Computed values

monoclinic PdTe₂O₅ (space group C2/c, No. 15), (310) surface plane by r2SCAN+rVV10 → specific surface energy 0.5 J/m^2
Cs2MnSnCl6 (space group Fm-3m) by DFT-HSE06 → maximum local magnetic moment 4.50 μB, magnetization 0.00 T, FM stabilisation energy against the most favourable competing order -4 meV per magnetic atom
orthorhombic Ag₄CaO₃ (space group Ima2, No. 46) by DFT-r2SCAN → net magnetization 0.0 μB/atom
orthorhombic WTa₅As₃ (space group Pnnm, No. 58) by DFT-r2SCAN → elastic shear modulus 93 GPa, elastic modulus 243 GPa